Computed values

* HfTiSi2 (Pmc21), -3% uniaxial strain along [010], other dimensions held: WC theoretical band-gap energy 0.0 eV